Simulation summary

| formula | symmetry | method | γ_surf [J m⁻²] |
|---|---|---|---|
| La3AlN(21-30) surface | P6_3/mmc | r2SCAN | 0.98 |
| wolframite-type MnMoO4(110) surface | P2/c | r2SCAN+U | 0.67 |